Computed values

NiAg$_{2}$CuSn$_{2}$ in Immm; PBEsol; density ρ 9.160 g/cm³; average nearest-neighbor distance 2.647 Å; lattice constant a 3.956 Å; lattice parameter b 4.180 Å; lattice parameter c 12.62 Å; mean Ag-site bond distance (CN = 9) 2.776 Å
Sr$_{2}$In$_{2}$O$_{2}$S$_{3}$ in C2/m; r2SCAN; density ρ 4.645 g/cm³; average nearest-neighbor distance 2.346 Å; lattice constant a 12.64 Å; lattice parameter b 3.902 Å; lattice parameter c 9.425 Å; conventional-cell β 124.9 degrees
La$_{3}$Rh$_{4}$Ga$_{4}$ in Immm; r2SCAN; density ρ 7.999 g/cm³; average nearest-neighbor distance 2.676 Å; lattice constant a 4.250 Å; lattice parameter b 4.377 Å; lattice parameter c 24.71 Å; mean distance between the Ga site and its first-shell neighbors 2.494 Å
Ti$_{2}$Ni$_{6}$B in Fm$\bar{3}$m; r2SCAN; density ρ 7.604 g/cm³; average nearest-neighbor distance 2.089 Å; lattice constant a 7.372 Å; mean distance between the Ni site and its first-shell neighbors 1.941 Å
VPtS$_{2}$Se$_{2}$ in Pm; rev-vdW-DF2; density ρ 6.708 g/cm³; average nearest-neighbor distance 2.421 Å; lattice constant a 8.135 Å; lattice parameter b 3.489 Å; lattice parameter c 8.219 Å; conventional-cell β 96.58 degrees
Be4FeSn in F-43m; r2SCAN; density ρ 5.886 g/cm³; average nearest-neighbor distance 2.290 Å; lattice constant a 6.194 Å; mean Sn-site bond distance (CN = 16) 2.600 Å
Li$_{3}$MgTl$_{4}$ in P$\bar{4}$m2; r2SCAN; density ρ 7.793 g/cm³; average nearest-neighbor distance 3.020 Å; lattice constant a 5.509 Å; lattice parameter c 6.057 Å; mean Tl-site bond distance (CN = 10) 3.120 Å
Sc$_{2}$HfZr$_{3}$Al$_{6}$ in P1; r2SCAN; density ρ 5.093 g/cm³; average nearest-neighbor distance 2.966 Å; lattice constant a 7.953 Å; lattice parameter b 7.954 Å; lattice parameter c 8.573 Å
Cr2Fe3Ni4 in C2/m; PBEsol (remark: doubtful); density ρ 8.764 g/cm³; average nearest-neighbor distance 2.416 Å; lattice constant a 7.949 Å; lattice parameter b 3.462 Å; lattice parameter c 7.437 Å; conventional-cell β 110.3 degrees
FeAlSi in C2/m; PBEsol; density ρ 4.564 g/cm³; average nearest-neighbor distance 2.362 Å; lattice constant a 6.950 Å; lattice parameter b 3.887 Å; lattice parameter c 6.845 Å; conventional-cell β 119.2 degrees
Ge$_{5}$SnS$_{5}$Se in P3m1, (10$\bar{1}$0)-plane biaxial strain: -3%; PBEsol (remark: doubtful: the cells may differ in a second way, such as a distortion that only some of them made, so their differences needn't come from the stated change); density ρ 4.979 g/cm³; average nearest-neighbor distance 2.553 Å; shortest Sn–neighbor distance in the first coordination shell 2.715 Å; maximum first-shell bond length around tin 2.871 Å; strain along the (10$\bar{1}$0) plane normal 4.452 %
BeSe$_{2}$ in Pa$\bar{3}$, external pressure of 2 GPa; PBEsol; density ρ 5.634 g/cm³; average nearest-neighbor distance 2.391 Å; shortest interatomic distance involving Be 2.425 Å